formula	space group	method	spin polarisation of the current, negative for the minority spin [%]	lowest plasma frequency of any direction [eV]	highest plasma frequency of any direction [eV]	resistivity times mean free path [10⁻¹⁶ Ω m²]	resistivity times mean free path, along the best axis [10⁻¹⁶ Ω m²]	resistivity times mean free path, along the worst axis [10⁻¹⁶ Ω m²]
PrCoAl4	Pmma	DFT-r2SCAN	0.00	1.75	2.06	50.2	46.8	58.6
V4Mo3Al	P4/mmm	DFT-r2SCAN	0.00	3.56	4.81	13.3	10.1	15.7
Ni2Si	P-62m	DFT-r2SCAN	0.00	3.57	4.80	14.8	9.5	20.4
LiIr4Al3	Im-3m	DFT-r2SCAN	0.00	6.73	6.73	10.7	10.7	10.7
Mn2Co3Si	P-3m1	DFT-r2SCAN	100	3.36	3.97	20.9	17.3	23.4
Mn3GaAl2	Cmmm	DFT-r2SCAN	0.00	2.86	5.06	17.1	10.3	27.6
TaNiGe	Pnma	DFT-r2SCAN	0.00	2.60	3.38	19.6	14.3	24.1
Mn2Al5	P63/mmc	DFT-r2SCAN	0.00	1.92	2.05	40.5	36.1	43.1
orthorhombic Ni2Ge	-	DFT-r2SCAN	0.00	3.96	4.27	12.2	11.2	13.9
Rh7Zn	Fm-3m	DFT-r2SCAN	0.00	7.35	7.35	5.4	5.4	5.4
HfTi2Al4	I4/mmm	DFT-r2SCAN	0.00	3.22	3.27	18.2	17.3	20.3
ordered Hf0.5Ti0.5Al3	P4/mmm	DFT-r2SCAN	0.00	4.02	4.66	15.6	14.4	18.6
Ir3Si	I4/mcm	DFT-r2SCAN	0.00	2.44	2.82	19.4	18.4	19.9
Fe4Co5	I4/mmm	DFT-r2SCAN	82	6.68	6.85	10.1	9.2	12.6
tau-MnAl	-	DFT-r2SCAN	0.00	3.30	5.44	15.3	9.4	22.3
YNiAl3	Pnma	DFT-r2SCAN	0.00	2.28	5.09	19.4	9.9	46.1